First-principles data

| formula | symmetry | functional | remark | energy of mixing from Ba2LaRuO6 and Ba2LaRuS6 in the Fm-3m structure [meV/atom] |
|---|---|---|---|---|
| tetragonal Ba₂LaO₄RuS₂ | I4/mmm | r²SCAN+D3(BJ)-ATM | not the ground state; doubtful: it includes the strain energy of another functional's geometry | 121.2 |